compound; space group; case; functional; electron band mass [m₀]
SnTiBa2O6; P4/mmm; -1.2% uniaxial strain along [001]; SCAN; 0.39
KCsFCl; P4/mmm; -; GGA-PBEsol; 0.49